- ordered In0.5Ga0.5Te (I4/mcm), +2.4% biaxial strain in the (001) plane: r²SCAN strain energy 4.578 meV/atom, mean biaxial stress (tension positive) 1.010 GPa
- NbZrHf2O8 (Amm2), +3% shear strain between [001] and [010]: GGA-PBEsol strain energy 0.834 meV/atom, shear stress 0.820 GPa
- Ruddlesden-Popper distrontium titanate (I4/mmm), +2% biaxial strain in the (110) plane: PET-OMat-S (machine-learned potential) strain energy 8.231 meV/atom, mean biaxial stress (tension positive) 4.554 GPa
- CaZrC4 (P-1), +2.4% biaxial strain in the (001) plane: LDA (remark: doubtful: it includes the strain energy of another functional's geometry) strain energy 10.70 meV/atom
- α-manganese monotelluride (P63/mmc), -4.5% uniaxial strain along [0001]: PET-OMat-S (machine-learned potential) (remark: doubtful: it relaxed to a cell whose proportions differ from the given one's by over 8%) strain energy 9.611 meV/atom, axial stress under uniaxial loading (tensile positive) -3.297 GPa
- FeCoPtNi5 (P4/mmm), +2.4% uniaxial strain along [110]: EAM (force field) strain energy 2.836 meV/atom, axial stress under uniaxial loading (tensile positive) 3.099 GPa
- 4H-BaMnO3 (P63/mmc), +3% biaxial strain in the (11-20) plane, other dimensions held: PET-OMat-S (machine-learned potential) (remark: not the ground state) strain energy 18.91 meV/atom, mean biaxial stress (tension positive) 6.992 GPa
- NbAlN2Br2 (Pm), +1% biaxial strain in the (100) plane: MACE-MPA-0+D3(BJ) (machine-learned potential) (remark: doubtful: it relaxed to a cell whose proportions differ from the given one's by over 8%) strain energy 2.551 meV/atom, mean biaxial stress (tension positive) 2.105 GPa